First-principles data

compound, symmetry, functional, result
CaInPuBr6, P-31c, r²SCAN+U, plutonium site moment 4.81 μB
PdPtAl, Pnma, r2SCAN, NN Pt–Al separation 2.54 Å; NN Pd–Al separation 2.57 Å
HfTiCuZn, F-43m, r2SCAN, "unsigned on-site spin magnetic moment (Ti, w/ SOC) 0.96 μB"
CsPb2GaF8, P-1, r2SCAN, Cs 5p electron count per atom (filled states) 5.9; normalized first moment of the occupied Cs 5p projected density of states about the VBM -5.17 eV; Pb 6s electron count per atom (filled states) 1.9; normalized first moment of the occupied Pb 6s projected density of states about the VBM -4.31 eV; Pb 6p electron count per atom (filled states) 0.7; normalized first moment of the occupied Pb 6p projected density of states about the VBM -2.86 eV